First-principles data

Cl at the Σ5 (210)[001] symmetric tilt grain boundary in fcc Ir, one solute atom per 0.83 nm² by RPBE (remark: the same calculation in r2SCAN missed its lab check) => solute segregation energy to the lowest-energy site from a substitutional site in bulk Ir (negative if bound) -1.85 eV